{"formula": "C17H15ClCuN2O2", "sg": "P-1", "xc": "r2SCAN+rVV10", "volume per atom [Å^3/atom]": 9.7}
{"formula": "Cs5ReO6", "sg": "C2/m", "xc": "r2SCAN", "average QTAIM charge of Cs [e]": 0.84, "average QTAIM charge of Re [e]": 3.06, "average QTAIM charge of O [e]": -1.21}
{"formula": "W3Pt2N", "sg": "P4_132", "xc": "r2SCAN", "ε′(633 nm)": 2.3, "optical dielectric constant (imaginary part, 633 nm)": 35}
{"formula": "ε-Fe2N", "sg": "P-31m", "xc": "r2SCAN", "EFG Vzz (Fe) [×10²¹ V/m²]": 3.69, "EFG asymmetry parameter η at the Fe site": 0.26}